1. reaction H2* → 2 H* on Si-terminated NiSi2(111) precovered with 13.0 Ni per nm², surface cell area 1.15 nm²: rev-vdW-DF2 r‡(H–H), breaking bond 1.78 Å, magnitude of the TS imaginary frequency with the slab atoms held fixed 201 cm⁻¹, q_ads(TS), net Bader charge -0.27 e, ΔE_ZPE‡ for the forward reaction -0.09 eV